Computed values

* NiRhF6 (space group R-3): r²SCAN+rVV10 largest spin moment on one atom 1.808 μB